Simulation summary

TiCoAgAl (No. 99), hafnium substituting for titanium (Hf$_{\mathrm{Ti}}$), (001)-oriented, in-plane biaxial strain of -3.6%, 1 of 8 sites doped by DFT-PBEsol -> electronic DOS in a window of about ±0.4 eV centered on the Fermi energy 0.744 states/eV per atom, total magnetization of the cell 0.058 Bohr magnetons, max. atomic spin moment m$_s$ 0.005 Bohr magnetons, spin polarisation of the electronic states near the Fermi level 0.53 %
Ba2LiOsO6 (Fm-3m), Bi substituting for Os, 1 in 4 by DFT (LDA) (remark: doubtful) -> electronic DOS in a window of about ±0.4 eV centered on the Fermi energy 0.165 states/eV per atom
Ga$_3$AlN$_3$As (No. 156), neutral nitrogen monovacancy (V$_{\mathrm{N}}$) (site 3 of 3), 32-atom supercell by DFT-PBE -> electronic DOS in a window of about ±0.4 eV centered on the Fermi energy 0.194 states/eV per atom
ScRh$_3$B (No. 221), carbon substituting for boron (C$_{\mathrm{B}}$), 12.5% C doping by DFT-r2SCAN -> electronic DOS in a window of about ±0.4 eV centered on the Fermi energy 0.484 states/eV per atom
Mo3Al8 (C2/m), neutral Al vacancy (site 1 of 4), 33-atom cell by DFT-r2SCAN -> electronic DOS in a window of about ±0.4 eV centered on the Fermi energy 0.329 states/eV per atom
Ag6AlBi (Pmm2), Zn atom occupying an Al lattice site, 1 of 4 replaced by DFT-r2SCAN -> electronic DOS in a window of about ±0.4 eV centered on the Fermi energy 0.255 states/eV per atom
zinc tin diarsenide (No. 160), neutral zinc antisite on the arsenic site (Zn$_{\mathrm{As}}$) (next to 1 Sn and 3 Zn), 28-atom supercell by revTPSS -> electronic DOS in a window of about ±0.4 eV centered on the Fermi energy 0.217 states/eV per atom
AuAg$_2$ (No. 164) by DFT-r2SCAN (remark: doubtful) -> electronic DOS in a window of about ±0.4 eV centered on the Fermi energy 0.256 states/eV per atom
In$_3$W (No. 225) by DFT-PBEsol -> electronic DOS in a window of about ±0.4 eV centered on the Fermi energy 1.118 states/eV per atom
Ti$_3$Mo$_3$C$_2$N$_4$ (No. 156), oxygen substituting for nitrogen (O$_{\mathrm{N}}$) (site 1 of 4), 25% O doping by DFT (LDA) -> electronic DOS in a window of about ±0.4 eV centered on the Fermi energy 0.474 states/eV per atom
RuAl (P4/mmm), Ga substituting for Al, under +3% of biaxial strain in the (001) plane, 25% Ga by revTPSS -> electronic DOS in a window of about ±0.4 eV centered on the Fermi energy 0.755 states/eV per atom
MoTaS$_2$Se$_2$ (No. 187), iodine substituting for sulfur (I$_{\mathrm{S}}$), 1 of 8 replaced by r2SCAN+rVV10 -> electronic DOS in a window of about ±0.4 eV centered on the Fermi energy 0.253 states/eV per atom
Ti2WMoTe8 (P3m1), Cl substituting for Te (site 1 of 8), 1 in 24 by rev-vdW-DF2 -> electronic DOS in a window of about ±0.4 eV centered on the Fermi energy 0.463 states/eV per atom
HfZr$_2$Nb$_3$N$_6$ (No. 6), neutral hydrogen at an interstitial site (H$_{\mathrm{i}}$), 24-atom supercell by DFT-PBE -> electronic DOS in a window of about ±0.4 eV centered on the Fermi energy 0.285 states/eV per atom
GeIn$_2$Te$_4$, arsenic substituting for tellurium (As$_{\mathrm{Te}}$) (3-fold site) in a sheet, 1 of 16 replaced by WC -> electronic DOS in a window of about ±0.4 eV centered on the Fermi energy 0.308 states/eV per atom
ZrCuSi$_2$ (No. 129) by DFT-r2SCAN (remark: doubtful) -> electronic DOS in a window of about ±0.4 eV centered on the Fermi energy 0.331 states/eV per atom
AuIn$_4$ (No. 139), neutral indium monovacancy (V$_{\mathrm{In}}$) (12-fold site), 25-atom supercell by optB88-vdW -> electronic DOS in a window of about ±0.4 eV centered on the Fermi energy 0.432 states/eV per atom
In$_2$TeSe (No. 123) by DFT-PBEsol -> electronic DOS in a window of about ±0.4 eV centered on the Fermi energy 0.439 states/eV per atom
KFe$_2$As$_2$ (No. 139), platinum substituting for iron (Pt$_{\mathrm{Fe}}$), 1 of 10 replaced by DFT-PBEsol -> electronic DOS in a window of about ±0.4 eV centered on the Fermi energy 0.718 states/eV per atom, spin polarisation of the electronic states near the Fermi level -18.79 %, max. atomic spin moment m$_s$ 1.656 Bohr magnetons
Si$_2$CGe (No. 115), boron substituting for carbon (B$_{\mathrm{C}}$), 12.5% B doping by GFN1-xTB (tight binding) -> electronic DOS in a window of about ±0.4 eV centered on the Fermi energy 0.201 states/eV per atom
LiHf$_2$Rh$_4$In (No. 166) by DFT-PBE -> electronic DOS in a window of about ±0.4 eV centered on the Fermi energy 0.296 states/eV per atom
Ti$_3$HfCN$_3$ (No. 160), niobium substituting for titanium (Nb$_{\mathrm{Ti}}$) (site 1 of 3), (0001)-oriented, in-plane biaxial strain of +4.5%, 1 of 12 sites doped by DFT-PBEsol -> electronic DOS in a window of about ±0.4 eV centered on the Fermi energy 0.369 states/eV per atom
FeB-type titanium monosilicide, tantalum substituting for titanium (Ta$_{\mathrm{Ti}}$), 12.5% Ta doping by DFT (LDA) (remark: doubtful: the average over energy may be far from the value at the Fermi level itself, and can even change the other way) -> electronic DOS in a window of about ±0.4 eV centered on the Fermi energy 0.430 states/eV per atom
Sn$_2$SiGe$_7$ (No. 8) by DFT-PBEsol -> electronic DOS in a window of about ±0.4 eV centered on the Fermi energy 0.062 states/eV per atom